DFT results

Y$_5$As$_3$ in #193, substitutional Sr impurity at the Y site ($\mathrm{Sr_{Y}}$) (15-fold site), site fraction 1/20 by SG4 (remark: doubtful: it includes the strain energy of another functional's geometry) -> ΔE$_{sub}$ 0.87 eV